Calculations on orthorhombic (oIII, Pca2_1) ZrO₂ with 4.69% of its oxygen sites left vacant without charge compensation (stress-free, Zr32O61 cell, uniform polarization reversal with oxygen crossing the cation planes, through Pbcm) with LDA (remark: the same calculation in r2SCAN+rVV10 missed its lab check; real films switch at far lower fields) yield an intrinsic coercive field from the maximum slope of the switching path, forward of 10.9 MV/cm and an intrinsic coercive field from max. dE/dP along the path, backward switching of 10.8 MV/cm.

With PBE0-D3(BJ)//ωB97X-D3(BJ), we obtain for the addition MoOF₄(g) + BCl₃(g) → Mo(BCl₂O)ClF₄(g) (remark: not checked against measurements) a reaction enthalpy ΔHr (298 K) of 4.0 kJ mol⁻¹.

With HSE06 on r2SCAN geometries, we obtain for an In atom (bonded to 5 O at 2.04 to 2.43 Å) in amorphous oxide with a metal composition of In:Ga:Zn = 2:2:1 (defect-free, quenched sample 5) (remark: such values missed their lab check, which had only other elements; a learned potential made the glass; the sign means little, as η is near 1) a ¹¹⁵In C_Q of 246 MHz.

With rev-vdW-DF2, we obtain for the reaction (CH3)3CN* + O* → CH3C(CH2)(CH3)N* + OH* on W(110) (remark: not checked against measurements) a reaction energy with each species adsorbed separately of 0.97 eV.

Calculations on an O atom (bonded to 2 In and 1 Ga; to 3 In and 1 Ga without the defect; 3.55 Å from the defect) at interstitial H (charge +1; as a hydroxyl; nearest metals Ga at 2.3 Å, Zn at 2.5 Å, In at 2.5 Å, Ga at 2.6 Å and Zn at 2.9 Å) in amorphous oxide with a metal composition of In:Ga:Zn = 2:1:2 with r2SCAN (remark: such values missed their lab check; a learned potential made the glass) yield a ¹⁷O C_Q of -4.51 MHz and an asymmetry parameter η of the electric field gradient tensor of 0.54.

Calculations on the vapor-phase elimination of atomic Cl from ZnClI to give ZnI with r2SCAN-D4//ωB97X-D3(BJ) (remark: not checked against measurements) yield a dissociation energy at 0 K of 4.29 eV.

Calculations on the band of the in-plane vibration of H bonded to three Co (mixed with the up-and-down vibration of H bonded to three Co; the highest in wavenumber of 4 such; 6 modes per cell) on Co(0001), with a full layer of H in fcc hollows (0.8 nm² cell) with PBEsol (remark: such values missed their lab check in r2SCAN+rVV10) yield a harmonic freq. (intensity-weighted avg.) of 1199 cm-1.

With r2SCAN on HSE06 geometries, we obtain for the carbon interstitial (Cᵢ) in silicon (charge -1, spin 1/2, about Cs symmetry, nucleus: Si with 4 Si at 2.36 to 2.44 Å, 5.72 Å from the atom with the most spin) (remark: the isotropic part lacks core polarization) an isotropic part of the ²⁹Si hyperfine tensor of -75.9 MHz and an axial spin-dipolar term b of the ²⁹Si A-tensor (A∥ = a_iso + 2b) of -3.95 MHz.

With PBEsol on HSE06 geometries, we obtain for the hydrogen interstitial (Hᵢ) in rutile titanium dioxide [P4₂/mnm] (charge 0, spin 1/2, about C1 symmetry, nucleus: O with 3 Ti at 1.89 to 2.05 Å, 2.05 Å from the atom with the most spin) an isotropic hyperfine parameter a for ¹⁷O of 2.07 MHz, a ¹⁷O dipolar hyperfine coupling T (A∥ = a_iso + 2T) of -1.25 MHz and an atomic spin population (Voronoi partitioning) of 0.009 electrons.

Calculations on a Zn atom (bonded to 4 O; 2.52 Å from the defect) at interstitial H (charge -1; as a hydroxyl; nearest metals Zn at 2.3 Å, Zn at 2.5 Å, In at 2.5 Å, In at 2.8 Å and Ga at 3.0 Å) in amorphous oxide with a metal composition of In:Ga:Zn = 3:1:1 with LAK on r2SCAN geometries (remark: such values missed their lab check; a learned potential made the glass; metals trap two of the electrons, and in HSE06 such forms are almost never as stable as charge +1; includes a lasting rearrangement of the glass) yield a ⁶⁷Zn quadrupole coupling constant (C_Q) of 29.5 MHz.

With PBEsol, we obtain for HfAg [P4/nmm] (r2SCAN structure) a G/A (ballistic) across (001) of 0.449 ×10¹⁵ S/m², a G/A (ballistic) across (100) of 0.613 ×10¹⁵ S/m², a G/A (ballistic) across (110) of 0.583 ×10¹⁵ S/m², a G/A (ballistic) across (101) of 0.590 ×10¹⁵ S/m² and a G/A (ballistic) across (111) of 0.578 ×10¹⁵ S/m².

Calculations on Ca₃Ga₅ [Cmcm] (r2SCAN structure, axes a < b < c) with LAK yield a ρλ along the a axis at constant λ of 18.1 ×10⁻¹⁶ Ω m², a ρ₀λ product along b (constant mean free path approximation) of 68.7 ×10⁻¹⁶ Ω m², a (ρ₀λ)_c, constant mean free path of 43.2 ×10⁻¹⁶ Ω m² and a ρλ product (constant mean free path, from the direction-averaged conductivity) of 32.3 ×10⁻¹⁶ Ω m².